With r²SCAN, we obtain for an O atom (bonded to 2 Ga and 1 Zn; 2.88 Å from the defect) at interstitial H (charge -1; as H on metal; nearest metals Ga at 1.8 Å, In at 2.1 Å, Ga at 2.5 Å, Zn at 2.6 Å and Ga at 2.6 Å) in In-Ga-Zn oxide (amorphous, 1:3:2 metal atomic ratio) (remark: not checked against measurements; a learned potential made the glass; usually not the lowest form at this charge; without the cell's charged background, about 0.2 eV higher per unit of positive charge; with the core hole its sign may differ) an initial-state O 1s binding-energy shift (relative to its element's mean in the defect-free film) of 0.00 eV and an initial-state O 1s binding-energy shift (relative to the same atom without the defect) of -0.08 eV.